Computed values

gaseous IrMeF3⁻, triplet, anion of: trifluoro(methyl)iridium by ωB97X-D3(BJ) => θ_max(F–Ir–F) 179 degrees
gaseous IrF3Cl⁻, triplet, anion of: chlorotrifluoroiridium by ωB97X-D3(BJ) => θ_max(F–Ir–F) 178 degrees